Simulation summary

Within an optimally tuned hybrid with spin-orbit coupling, calcium molybdenum oxide (Ca3MoO6) (P21/c, #14) is found to have a computed band gap Eg of 4.30 eV. sodium zirconium telluride (NaZr3Te6) (P-3m1, #164) was studied in r2SCAN+rVV10, where its γ (most stable face and termination) equals 0.18 J m⁻². A (100)-oriented surface of hafnium aluminum carbide (Hf3Al3C) (Fd-3m, #227) was studied in r2SCAN, where its specific surface energy equals 2.09 J m⁻². Within r2SCAN, copper niobium oxide (CuNbO3) (C2, #5) is found to have a net spin moment of 0.00 Bohr magnetons per atom. Within r2SCAN+U, silver magnesium manganese oxide (Ag2MgMnO4) (P2/m, #10) is found to have a net spin moment of 0.00 Bohr magnetons per atom. ordered Ta2.5Nb2.5Mo (C2/m, #12) was studied in r2SCAN, where its computed band gap Eg equals 0.00 eV. Within r2SCAN, silver zinc hafnium fluoride (AgZn7Hf8F48) (P-1, #2) is found to have a ΔHf of -3.44 eV atom⁻¹. LaMgPd (P-62m) was studied in PBEsol, where its bulk modulus B0 equals 67 GPa. Within r2SCAN+U+rVV10, a (10-12)-oriented surface of CoAs2O6 (P-31m, #162) is found to have an IP of 7.42 eV. the U-Pt-Al compound U2PtAl3 (P63/mmc, #194) was studied in r2SCAN, where its highest magnetic moment on any atom equals 1.70 μB, its magnetic polarization J equals 0.45 T, its absolute spin polarisation at the Fermi level equals 31 % and its energy of the lowest non-ferromagnetic order relative to the ferromagnetic state equals 5 meV per magnetic atom. Within r2SCAN, rubidium niobium oxide (RbNb3O8) (P21/m, #11) is found to have a computed band gap Eg of 3.74 eV. Within r2SCAN, the (110) surface of NbCoRu (I4mm) is found to have a specific surface energy of 2.40 J m⁻². A dilute Sn impurity in Ag-Au-Sn compound Ag20Au15Sn (Pmm2, #25) was studied in r2SCAN (remark: with the Sn on Ag), where its enthalpy of solution of the dopant equals 0.14 eV, its dopant solution enthalpy ΔH_sol at the solid solubility limit equals 0.29 eV, its ΔV per solute atom equals 5.4 Å3 and its solute-vacancy binding energy equals 0.21 eV. Within learned potential, on a structure that it relaxed and DFT didn't, a (100)-oriented surface of barium palladium germanide (BaPd2Ge) (Pmmn, #59) is found to have an adsorption energy of CO predicted by a machine-learned interatomic potential on its own optimized structure, with no DFT optimization of -1.23 eV. Within HSE06, MgHgSe2 (Pmn21) is found to have a computed direct band gap of 1.32 eV. Within the RPA on formation and cohesion (on r2SCAN's orbitals), the Mn-Ir compound Mn3Ir5 (Cmmm, #65) (remark: from α-Mn) is found to have a RPA formation energy of -0.31 eV atom⁻¹.